Task: estimate the GGA-PBE result for YScInN3 (space group Pmmm).
Answer: ΔHf -1.06 eV per atom

Task: estimate the GGA-PBE result for NaCl-type HfB.
Answer: density 11.07 g/cc, mean nearest-neighbour distance 2.422 Å, lattice parameter along the a axis 4.843 Å and mean bond length between the B site and its 6 nearest neighbours 2.422 Å
In experiments on HfB (Fm-3m), the density is 12.8 g/cm³ (cubic) and a = 4.62 Å (NaCl type (B1), phase has wide homogeneity range, X-ray diffraction).

Task: estimate the GGA-PBE result for RhAgCuAl (space group F-43m).
Answer: ΔHf -0.21 eV per atom

Q: What does GGA-PBEsol give for Au2AgInSn (space group P-6m2)?
A: The ΔHf is -0.13 eV per atom.

Q: What does LDA give for CaCo2O4 (space group Cmcm)?
A: The ΔHf is -1.86 eV per atom.

Task: estimate the SevenNet-0 (machine-learned potential) result for Li2Pt4BiAsO8 (space group P4mm).
Answer: incompressibility 74 GPa

Q: What does rev-vdW-DF2 give for AlB3N4 (space group Pm) (under uniaxial strain of +1% in the [100] direction)?
A: The electron effective mass m* is 0.71 m₀.

Q: What does PBE+D3(BJ) give for MgZn2O3 (space group Cmc21) (Cmc21 order with 56% unlike pairs) (remark: doubtful: it includes the strain energy of another functional's geometry)?
A: The ΔHf is -1.81 eV per atom.

Task: estimate the GGA-PBE result for Pb2ZrTiO6 (space group R3m).
Answer: directional harmonic mean hole mass ⟨1/mh*⟩⁻¹ 0.632 m₀

Task: estimate the GGA-PBEsol result for double perovskite Bi2CrFeO6 (remark: not the ground state).
Answer: net spin moment 0.74 μ_B/atom

Task: estimate the rSCAN result for Al4Bi2AsSb (space group P-42m).
Answer: directional harmonic mean hole mass ⟨1/mh*⟩⁻¹ 0.113 m₀

Task: estimate the PET-OMat-S (machine-learned potential) result for Sc3InAlN5 (space group C2/m).
Answer: aggregate shear-wave velocity VS 4.936 km/s and ΘD (elastic) 727.6 K

Q: What does GGA-PBEsol give for Ti3VC4 (space group Pm-3m)?
A: The ΔHf is -0.80 eV per atom.

Task: estimate the GGA-PBE result for LaY2 (space group P-6m2).
Answer: calculated band gap 0.00 eV

Task: estimate the MACE-MPA-0 (machine-learned potential) result for Sr2NbSnO6 (space group I4/m).
Answer: minimum optical phonon frequency ω_min at the Γ point (imaginary modes negative) -80.14 cm^-1

Task: estimate the GGA-PBE result for PbSiP2 (space group P3m1) (remark: doubtful: the gap is so narrow that the bands may be inverted).
Answer: directional harmonic mean hole mass ⟨1/mh*⟩⁻¹ 0.439 m₀

Task: estimate the LDA result for Sn3C2 (space group Imm2).
Answer: electronic DOS in a window of about ±0.2 eV centered on the Fermi energy 0.430 states/eV per atom

Q: What does HSE give for SnO (space group P63mc)?
A: The calculated Eg (direct) is 2.024 eV.
Experimentally, SnO (P4/nmm) has a smallest direct gap of 2.27 eV.

Q: What does GGA-PBEsol give for Al5Co2MnPtNi (space group Pm)?
A: The electron spin polarization in an energy window around EF is -7.03 % and the largest on-site spin moment is 1.145 μB.

Q: What does GGA-PBEsol give for ZrSiO4 (space group P2/c) (P = 8 GPa)?
A: The lattice parameter along the a axis is 5.431 Å, the lattice parameter b is 5.341 Å, the lattice constant c is 5.164 Å, the density is 4.723 g/cc, the mean nearest-neighbour distance is 1.804 Å and the mean bond length between the Zr site and its 6 nearest neighbours is 2.054 Å.
In the lab, ZrSiO4 (phase not stated) at ambient pressure shows a density of 4.7 g/cm³.

Q: What does PET-OMAD-S (machine-learned potential) give for Ir3AgCu4Al8 (space group Cm)?
A: The arithmetic mean of the Voigt and Reuss shear moduli is 37.63 GPa and the Young's modulus (Voigt–Reuss–Hill average) is 103.4 GPa.

Task: estimate the r²SCAN result for In2AlAs3 (space group P3m1) (remark: without LO-TO splitting).
Answer: highest-frequency Γ mode without LO–TO splitting 367 cm^-1

Task: estimate the MACE-MPA-0 (machine-learned potential) result for BaCo2Bi2O (space group P4/mmm).
Answer: incompressibility 52 GPa

Task: estimate the PBE+D3(BJ) result for K3HI2 (space group P4/mmm).
Answer: elastic stiffness c11 20.54 GPa, elastic stiffness c12 10.97 GPa, elastic stiffness c13 0.36 GPa, elastic stiffness c33 15.17 GPa and elastic stiffness c44 -4.74 GPa